Simulation summary

[rev-vdW-DF2] OH-terminated α-cristobalite SiO₂(101) with 4.9 single Si-OH groups per nm², band of the O-H stretch of hydrogen-bonded OH bonded to Si (the 3rd highest in wavenumber of 4 such; one mode per cell) at the reacting site before the step Si-O-H* + HfCl4 → Si-O-HfCl3* + HCl (earlier: SiCl4 binds at O-H and loses Cl as HCl, then H2O replaces the grafted group's Cl with OH, releasing HCl (three times)), 1.6 nm² surface cell (remark: such values missed their lab check in r2SCAN+rVV10): harmonic wavenumber = 3339 cm-1
[RPBE] 2H-MoS2 [P63/mmc], C on S's site next to Cl on S's site, 2H polytype, at the measured lattice, charge +1, C3v symmetry, local vibrational mode: the highest of 2: harmonic wavenumber = 624 cm-1
[DFT-PBEsol] (0001) face of beta-Si₃N₄ carrying 6.0 NH₂ sites and 6.0 NH sites per nm², band of the antisymmetric N-H stretch of NH2 bonded to Hf (the lower in wavenumber of 2 such; one mode per cell) at the reacting site after the step N-H* + N-Hf(NH2)3* → (N)2Hf(NH2)2* + NH3 (earlier: HfCl4 binds at N-H and loses Cl as HCl, then NH3 replaces the grafted group's Cl with NH2, releasing HCl (three times)), 1.5 nm² surface cell (remark: such values missed their lab check in r2SCAN+rVV10; the product may have lower forms): harmonic wavenumber = 3467 cm-1
[r²SCAN+rVV10] clean Cu(111), gain peak (mostly the C-H stretch of CH3 bonded to N) in the infrared difference spectrum (after less before, reacting groups only, field normal to the surface, 20 cm-1 line width) of the step SiMe3(NMe2) → SiMe3* + NMe2*, 0.9 nm² surface cell (remark: such values missed their lab check in r2SCAN+rVV10; the product may have lower forms): harmonic wavenumber = 2975 cm-1
[DFT-PBEsol] clean Au(111), band of the skeletal bend at N bonded to two Au and two C (mixed with the antisymmetric Au-N stretch of N bonded to two Au and two C; the lower in wavenumber of 2 such; one mode per cell) at the reacting site after the step SiMe3(NMe2) → SiMe3* + NMe2*, 1.2 nm² surface cell (remark: such values missed their lab check in r2SCAN+rVV10; the real surface's full reconstruction is left out; the product may have lower forms): harmonic wavenumber = 365 cm-1
[r²SCAN+rVV10] clean Mo(110), band of the scissor of CH2 bonded to C and Ru (mixed with the C-C stretch of CH2 bonded to C and Ru; 2 modes per cell) at the reacting site after the step Ru(dmbd)(CO)3 → Ru(dmbd)(CO)2* + CO* (dmbd = 2,3-dimethylbutadiene), 1.1 nm² surface cell (remark: such values missed their lab check in r2SCAN+rVV10; the product may have lower forms): harmonic wavenumber (intensity-weighted mean) = 1499 cm-1
[r²SCAN+rVV10] clean Pt(111), band of the symmetric Pt-O stretch of O bonded to three Pt (one mode per cell) at the reacting site after the step MoO2Cl2 → MoOCl2* + O*, 1.1 nm² surface cell (remark: such values missed their lab check in r2SCAN+rVV10; the product may have lower forms): harmonic wavenumber = 454 cm-1
[rev-vdW-DF2] clean Co(0001), band of the symmetric Co-Mo stretch of Mo bonded to three Cl, five Co and O (mixed with the motion of the slab's own bonds; one mode per cell) at the reacting site after the step MoOCl4 → MoOCl3* + Cl*, 0.8 nm² surface cell (remark: such values missed their lab check in r2SCAN+rVV10; the product may have lower forms; less sure, as it couples to atoms that were held): harmonic wavenumber = 327 cm-1
[DFT-PBEsol] HfO₂(001) (monoclinic, hydroxylated, 7.6 bridging OH/nm²), band of the antisymmetric Hf-O stretch of O bonded to three Hf (the 3rd highest in wavenumber of 3 such; one mode per cell) at the reacting site after the step O-H* + O-HfCl3* → (O)2HfCl2* + HCl (earlier: HfCl4 binds at O-H and loses Cl as HCl; one surface proton had also moved), 1.1 nm² surface cell (remark: such values missed their lab check in r2SCAN+rVV10; the product may have lower forms; less sure, as it couples to atoms that were held): harmonic wavenumber = 586 cm-1
[DFT-PBEsol] Si(001)-(2×1) surface terminated with hydrogen except at the reaction site, band of the bend of SiH bonded to three Si (the lower in wavenumber of 2 such; one mode per cell) at the reacting site after the step BH3(g) → BH2* + H* (at neighbouring atoms of two dimers in one row (bare Si and bare Si)), 2.4 nm² surface cell (remark: the product may have lower forms): harmonic wavenumber = 572 cm-1
[DFT-PBEsol] Ru(0001) covered by a quarter monolayer of hcp-hollow O in a (2×2) structure, band of the in-plane vibration of H bonded to three Ru (the lower in wavenumber of 2 such; one mode per cell) at the reacting site after the step MeOH → OMe* + H* (MeOH dissociates at a bond to H), 1.0 nm² surface cell (remark: such values missed their lab check in r2SCAN+rVV10; the product may have lower forms): harmonic wavenumber = 756 cm-1
[rev-vdW-DF2] adsorbate-free Si₀.₂₅Ge₀.₇₅(001)-2×1, band of the Si-C stretch of CH3 bonded to Si (mixed with the wag of SiH2 bonded to C and Si; one mode per cell) at the reacting site after the step SiH3CH3(g) → SiH2CH3* + H* (at the two atoms of one dimer (bare Si and bare Si)), 2.5 nm² surface cell (remark: the product may have lower forms): harmonic wavenumber = 685 cm-1
[RPBE at r²SCAN's lattice] indium monophosphide, complex of a nitrogen dopant on a phosphorus site and a beryllium dopant on an indium site, charge +2, Cs symmetry, local vibrational mode: the highest of 9 found about its light atoms, shared by the defect's Be and N: harmonic wavenumber (64-site cell, one k-point) = 1065 cm-1
[r²SCAN+rVV10] clean W(110), band of the bend of CH bonded to two C and W (the lower in wavenumber of 2 such; 2 modes per cell) at the reacting site after the step RuCp2 → Ru(C5H5)* + C5H5*, 1.1 nm² surface cell (remark: such values missed their lab check in r2SCAN+rVV10; the product may have lower forms): harmonic wavenumber (intensity-weighted mean) = 718 cm-1
[DFT-PBEsol] hydroxylated (0001) face of La₂O₃ in the hexagonal phase with an areal density of 10.0 OH per nm², band of the bend of OH bonded to Hf and two La (the 3rd highest in wavenumber of 4 such; one mode per cell) at the reacting site after the step O-HfCl3* + H2O → O-HfCl2(OH)* + HCl (earlier: HfCl4 binds at O-H and loses Cl as HCl), 1.2 nm² surface cell (remark: such values missed their lab check in r2SCAN+rVV10; one of several forms of this termination; the product may have lower forms; less sure, as it couples to atoms that were held): harmonic wavenumber = 899 cm-1
[DFT-r2SCAN] gallium monophosphide, complex of an oxygen dopant on a phosphorus site and a nitrogen dopant on a phosphorus site, charge 0, Cs symmetry, local vibrational mode: the 2nd highest of 5: harmonic wavenumber = 485 cm-1, harmonic wavenumber (64-site cell, one k-point) = 482 cm-1, harmonic wavenumber (¹⁵N in place of ¹⁴N at the defect's N) = 470 cm-1
[r²SCAN+rVV10] (1̄11)-oriented monoclinic ZrO₂ with a bare surface, gain peak (mostly the C-H stretch of CH3 bonded to N; the higher in wavenumber of 2 such) in the infrared difference spectrum (after less before, reacting groups only, field normal to the surface, 20 cm-1 line width) of the step SiMe3(NMe2) → SiMe3* + NMe2*, 1.3 nm² surface cell (remark: such values missed their lab check in r2SCAN+rVV10; the product may have lower forms): harmonic wavenumber = 2998 cm-1
[RPBE at r²SCAN's lattice] zinc monoxide, complex of a silicon dopant on a zinc site and a nitrogen dopant on an oxygen site, charge +1, Cs symmetry, local vibrational mode: the 2nd highest of 10 (remark: its lab check passed, but had no case like this): harmonic wavenumber = 768 cm-1
[DFT-PBEsol] Ge(100)-(2×1):H,OH (one of each per dimer, OH at the same end of every dimer in a row), band of the Hf-O stretch of O bonded to Ge and Hf (mixed with the motion of the slab's own bonds; Ge-O stretch of O bonded to Ge and Hf; 2 modes per cell) at the reacting site after the step O-H* + Hf(NEtMe)4 → O-Hf(NEtMe)3* + HNEtMe, 1.3 nm² surface cell (remark: the product may have lower forms): harmonic wavenumber (intensity-weighted mean) = 312 cm-1
[DFT-r2SCAN] HfZrO4 [Pc], C on O's site next to Si on Hf's site, polar orthorhombic phase, Hf and Zr in alternate (001) planes, charge +2, at a 4-fold site of O, C1 symmetry, local vibrational mode: the highest of 3 (remark: its lab check passed, but had no case like this): harmonic wavenumber = 997 cm-1, harmonic wavenumber (¹³C in place of ¹²C at the defect's C) = 970 cm-1, harmonic wavenumber (³⁰Si in place of ²⁸Si at the defect's Si) = 994 cm-1, harmonic wavenumber (¹⁸O in place of ¹⁶O at an O 1.44 Å from the defect's C) = 989 cm-1
[DFT-PBEsol] diamond (111) face with all top-layer carbon atoms singly terminated by hydrogen, band of the rock of CH3 bonded to N (mixed with the antisymmetric N-C stretch of CH3 bonded to N; the 3rd highest in wavenumber of 4 such; 6 modes per cell) at the reacting site after the step C-H* + Hf(NMe2)4 → C-Hf(NMe2)3* + HNMe2, 0.9 nm² surface cell (remark: the product may have lower forms): harmonic wavenumber (intensity-weighted mean) = 1037 cm-1
[DFT-r2SCAN] zircon-type ZrSiO₄, complex of interstitial hydrogen and a vacant oxygen site, charge -3, C1 symmetry, local vibrational mode: the 2nd highest of 3: harmonic wavenumber = 1229 cm-1
[DFT-r2SCAN] zinc-blende Si₀.₅Ge₀.₅ [#216], complex of a vacant silicon site and a boron dopant on a germanium site, an ordered alloy, charge +1, C3v symmetry, local vibrational mode: the 3rd highest of 4, in a phonon gap (remark: its lab check passed, but had no case like this): harmonic wavenumber = 290 cm-1, harmonic wavenumber (64-site cell, one k-point) = 286 cm-1, harmonic wavenumber (¹⁰B in place of ¹¹B at the defect's B) = 294 cm-1
[RPBE at r²SCAN's lattice] beta-Ga2O3 [C2/m], Li on Ga's site next to Si on Ga's site, charge +1, at a 4-fold site of Ga, C1 symmetry, local vibrational mode: the 3rd highest of 3, mainly a stretch of O-Si (remark: its lab check passed, but had no case like this; may lie within the host's longitudinal optical band): harmonic wavenumber = 821 cm-1
[r²SCAN+rVV10] a-InGaZnO₄ surface at a coverage of 6.9 OH/nm², band of the Hf-O stretch of O bonded to Hf and two Zn (mixed with the symmetric Zn-O stretch of O bonded to Hf and two Zn; one mode per cell) at the reacting site before the step O-HfCl3* + H2O → O-HfCl2(OH)* + HCl (earlier: HfCl4 binds at O-H and loses Cl as HCl), 1.2 nm² surface cell (remark: such values missed their lab check in r2SCAN+rVV10; one small patch, and a learned potential made the glass; other bonds also changed, which the equation doesn't show): harmonic wavenumber = 712 cm-1, harmonic wavenumber with D in place of H = 707 cm-1
[PBEsol at r²SCAN's lattice] cubic Y2O3 [Ia-3], Al on Y's site next to N on O's site, charge +2, C1 symmetry, local vibrational mode: the 2nd highest of 5, shared by the defect's Al and N (remark: its lab check passed, but had no case like this): harmonic wavenumber = 700 cm-1
[DFT-PBEsol] clean GaN(101̄0), band of the rock of CH3 bonded to N (mixed with the antisymmetric deformation of CH3 bonded to N; the highest in wavenumber of 3 such; 4 modes per cell) at the reacting site after the step Hf(NMe2)4 → Hf(NMe2)3* + NMe2*, 1.0 nm² surface cell (remark: the product may have lower forms): harmonic wavenumber (intensity-weighted mean) = 1218 cm-1
[RPBE at r²SCAN's lattice] zinc telluride, complex of a phosphorus dopant on a tellurium site and a chlorine dopant on a tellurium site, charge 0, Cs symmetry, local vibrational mode: the 2nd highest of 9: harmonic wavenumber (64-site cell, one k-point) = 346 cm-1
[RPBE at r²SCAN's lattice] cubic boron monoarsenide, complex of a vacant boron site and a carbon dopant on an arsenic site, charge 0, C3v symmetry, local vibrational mode: the 3rd highest of 5, mostly of atoms other than the defect's C, 2-fold degenerate, in a phonon gap (remark: its lab check passed, but had no case like this; another spin is lower in r2SCAN): harmonic wavenumber (64-site cell, one k-point) = 535 cm-1
[HSE06 at r²SCAN's lattice] 4H-carborundum [#186], complex of a phosphorus dopant on a carbon site and a chlorine dopant on a carbon site, 4H polytype, charge 0, Cs symmetry, local vibrational mode: the highest of 3, mainly a stretch of Si-P, in a phonon gap (remark: its lab check passed, but had no case like this): harmonic wavenumber = 682 cm-1
[HSE06 at r²SCAN's lattice] zinc monoselenide, complex of a vacant selenium site and a lithium dopant on a zinc site, charge +1, C3v symmetry, local vibrational mode: the only one, 2-fold degenerate (remark: the structure may be metastable in r2SCAN): harmonic wavenumber (64-site cell, one k-point) = 423 cm-1
[DFT-r2SCAN] aluminium nitride, complex of interstitial hydrogen and a carbon dopant on a nitrogen site, charge +1, Cs symmetry, local vibrational mode: the highest of 2, mainly a stretch of C-H: harmonic wavenumber = 2972 cm-1, harmonic wavenumber (D in place of the defect's H) = 2184 cm-1, harmonic wavenumber (¹³C in place of ¹²C at the defect's C) = 2963 cm-1